DFT results

HSE06 gives Au on Si's site next to Sn on Si's site in diamond cubic Si (space group Fd-3m) (charge +1, spin 1, about C3v symmetry, nucleus: Si with 4 Si at 2.35 to 2.36 Å, 7.72 Å from the atom with the most spin, mean of 6 alike) (remark: the ground state is unsure; the isotropic part lacks core polarization) an A_iso(²⁹Si) of -2.59 MHz and an anisotropic ²⁹Si hyperfine constant b (A∥ = a + 2b) of -1.01 MHz.
HSE06 predicts that a Tc(Si) center in 4H-silicon carbide (space group No. 186) (4H polytype, charge +1, spin 1, on the quasi-cubic site of Si, about C3v symmetry, nucleus: Si with 4 C at 1.88 to 1.90 Å, 3.15 Å from the atom with the most spin, mean of 9 alike) (remark: the isotropic part lacks core polarization) has an A_iso(²⁹Si) of -19.5 MHz and an anisotropic ²⁹Si hyperfine constant b (A∥ = a + 2b) of -1.99 MHz.